{"compound": "rhombohedral Ag2TeCl6", "space_group": "R3, rhombohedral", "system": "ordered, space group R3, 33% unlike pairs", "method": "HSE06+D3(BJ)", "remark": "doubtful: it includes the strain energy of another functional's geometry", "total energy with respect to the R-3 configuration with 67% unlike-atom pairs [meV/atom]": 47.07}
{"compound": "rhombohedral BaGa2GeO6", "space_group": "R-3, rhombohedral", "system": "ordered, space group R-3, 33% unlike pairs", "method": "HSE", "total energy with respect to the R-3 configuration with 67% unlike-atom pairs [meV/atom]": 83.02}
{"compound": "rhombohedral ordered ScIn0.5Ga0.5O3", "space_group": "R3, rhombohedral", "system": "ordered, space group R3, 67% unlike pairs", "method": "GGA-PBEsol", "total energy with respect to the R-3 configuration with 67% unlike-atom pairs [meV/atom]": -3.627}
{"compound": "rhombohedral Ag2TeBr6", "space_group": "R-3, rhombohedral", "system": "ordered, space group R3, 33% unlike pairs", "method": "SevenNet-l3i5 (machine-learned potential)", "remark": "doubtful: it includes the strain energy of another functional's geometry", "total energy with respect to the R-3 configuration with 67% unlike-atom pairs [meV/atom]": 153.8}